Simulation summary

| Compound | Case | Method | Remark | Result |
|---|---|---|---|---|
| substitutional W at the S site in a freestanding 2H-WS₂ monolayer under a tensile biaxial strain of 2% | - | r2SCAN+rVV10+SOC | such values missed their lab check | charge-state transition level (+/0) referenced to the VBM 0.40 eV; charge-state transition level (+/0) under the CBM 1.03 eV; (+1/0) charge transition level relative to the vacuum level -5.39 eV; charge-state transition level (0/-) referenced to the VBM 1.45 eV; charge-state transition level (0/-) under the CBM -0.02 eV; (0/-1) charge transition level relative to the vacuum level -4.35 eV |
| isolated neutral Al–Tl atom pair | lowest electronic state found, spin-unrestricted | scalar-relativistic r2SCAN | spin-contaminated, so the true ground state's may differ | number of unpaired electrons (n_α − n_β) at r = 0.8 Å 0.00 |
| a-In–Ga–Zn–O with cation ratio In:Ga:Zn = 3:1:2 | In atom (bonded to 6 O; 2.63 Å from the defect) at interstitial H (charge +1; as a hydroxyl; nearest metals Ga at 2.4 Å, In at 2.6 Å, In at 2.6 Å, Zn at 2.7 Å and In at 2.8 Å) | HSE06 on r2SCAN geometries | such values missed their lab check, which had only other elements; a learned potential made the glass | C_Q (e²qQ/h) of ¹¹⁵In -146 MHz |
| Mo adatom on Mo/Si-terminated A15 Mo3Si(100) | ideal cut, lowest-energy termination | r2SCAN + transition-state theory with r2SCAN vibrations | this method missed its lab check on pure metals' adatoms | defect diffusion coefficient at 300 °C along the faster of two perpendicular surface axes (log10 of the value in cm²/s) -17.7; log₁₀(δD_s in cm³/s) at 100 °C (faster of two orthogonal surface directions, stoichiometric crystal) -51.1; log₁₀(δD_s in cm³/s) at 300 °C (faster of two orthogonal surface directions, stoichiometric crystal) -36.7; log₁₀(δD_s in cm³/s) at 400 °C (faster of two orthogonal surface directions, stoichiometric crystal) -32.7 |
| NH2 adsorbed on Ge(100)-(2×1), with one OH and one H on each dimer, and every OH on the same side of the row | coverage 0.78 per nm², reacted: NH3 (with H from the surface, unbound) | RPBE-D3//r2SCAN+rVV10 | not checked against measurements; other products may be lower | E_ads for reactive adsorption from the gas phase (negative if exothermic) -2.42 eV |
| clean Ru(0001) surface | RuO4 adsorbed on a full inhibitor layer of iodoethane (bound by EtI → C2H4* + I* + ½ H2; 2.5 per nm²), less one molecule per cell,, 1.57 nm² cell | transition-state theory on optB88-vdW//r2SCAN+rVV10 | not checked against measurements; with estimated vibrations | Arrhenius activation energy of molecular desorption at 250 °C 4.19 eV; log10(k_des/s⁻¹) for molecular desorption at 150 °C -32.2; log10(k_des/s⁻¹) for molecular desorption at 250 °C -22.6; log10(k_des/s⁻¹) for molecular desorption at 350 °C -16.2 |
| amorphous In-Zn oxide (In:Zn = 1:3) | O atom (bonded to 4 Zn; to 3 Zn without the defect; 3.12 Å from the defect) at interstitial H (charge +1; as a hydroxyl; nearest metals Zn at 2.3 Å, In at 2.5 Å, Zn at 2.7 Å, Zn at 2.7 Å and Zn at 2.8 Å) | r²SCAN | such values missed their lab check; a learned potential made the glass; includes a lasting rearrangement of the glass | nuclear quadrupole coupling constant C_Q of ¹⁷O -1.90 MHz; asymmetry parameter η of the electric field gradient tensor 0.74 |
| gaseous bis(cyclopentadienyl)dimethylzirconium (ZrCp2Me2) | Zr atom (bonded to 12 C), isolated molecule | r2SCAN ΔSCF on r2SCAN+rVV10 geometries | its lab check passed, but lacked some of these elements; less sure for a transition metal in a compound | ΔBE(Zr 3d5/2) vs. gas-phase ZrCl₄ (reference Zr bonded to 4 Cl) -3.54 eV; Zr 3d5/2 initial-state shift vs. Zr bound to 4 Cl in ZrCl₄(g) -2.95 eV; final-state contribution to the Zr 3d5/2 core-level shift relative to Zr bonded to 4 Cl in gas-phase ZrCl₄ -0.59 eV |
| one Pd atom on a free-standing pristine HfSe₂ monolayer with the octahedral 1T structure | - | rev-vdW-DF2 on r2SCAN+rVV10 geometries | not checked against measurements; may not be converged | out-of-plane migration barrier through the layer from the landing site 1.73 eV |
| gaseous Ti(C5H5)Cl3 | from the crystal with space group P21/m, 2 formula units per primitive cell | rev-vdW-DF2 | - | electric dipole moment 4.06 D; average Ti–Cl bond length 2.226 Å; average Ti–C bond length 2.370 Å |
| Pd + Pd system (two neutral atoms in free space) | lowest electronic state found, relative to the separate atoms | scalar-relativistic CCSD(T) | not checked against measurements | interaction energy ΔE_int at 0.4 Å 5741.6 eV; interaction energy ΔE_int at 0.5 Å 3031.7 eV; interaction energy ΔE_int at 0.6 Å 1730.3 eV; interaction energy ΔE_int at 0.7 Å 993.1 eV; interaction energy ΔE_int at 0.8 Å 572.3 eV; interaction energy ΔE_int at 0.9 Å 342.2 eV |
| a-SiN:H ([H] = 20 at.%, cell composition Si₄₄N₆₂H₂₆) | reaction Si-N + H2 → Si-H + H-N of one molecule with one Si-N bond, at one 1.71 Å bond picked as typical, with the attacked Si bonded to 4 N, and the leaving N to 3 Si at angles of 111° and 131° to the bond | transition-state theory on r2SCAN+rVV10 | not checked against measurements; the glass is a bond-switching model; other bonds change too; the highest of 2 saddles; the attacked bond doesn't fully break; no tunnelling or back reaction | log10 prefactor (s⁻¹, incl. ZPE term, 900 °C) 11.7 |